First-principles data

Crystal  Case  Functional  Total spin population on the As atoms [electrons]  Total spin population on the Ga atoms [electrons]  Total spin population on the N atoms [electrons]
AsGa  nitrogen-vacancy pair (N<sub>As</sub>–V<sub>Ga</sub>), charge -2, spin 1/2, about C1 symmetry  PBEsol on HSE06 geometries  0.81  0.19  0.00